Crystal  System  Method  Remark  Segregation energy E_seg, referenced to the lowest-energy site in bulk Mo (negative means segregation is favorable) [eV]
C on an interstitial site of the asymmetric 48.9° Σ51 grain boundary (1 4̄ 0)/(1̄0 2̄ 7) in bcc Mo  ML-potential energy ranking 3 of 123 (1 = lowest energy), solute loading 0.81 atoms per nm²  PBEsol  not checked against measurements  -2.31